DFT results

Compound, Symmetry, Functional, Strongest infrared line [cm-1], Strongest infrared line's intensity [km/mol], Total infrared intensity [km/mol], Highest polar longitudinal frequency [cm-1]
K2C2O4, Pbam, r2SCAN, 1653, 1312, 3074, 1724
Bi4MnS7, C2/m, r2SCAN+rVV10 and PBEsol+U, 86, 4471, 11008, 309
TlCu2TaS4, Ama2, r2SCAN, 416, 229, 996, 435
LaAuO2, Immm, r2SCAN, 540, 1175, 2573, 670
CH5ClNO3PZn, P21/c, r2SCAN+rVV10 and r2SCAN, 3112, 859, 6242, 3394
Zn4V2O9, P2_1, r2SCAN, 748, 1727, 11683, 987
La2ZnMnO6, C2/m, r2SCAN+U and HSE06, 423, 1209, 9755, 698
K2ZrGe2O7, C2/c, r2SCAN, 713, 1584, 9450, 901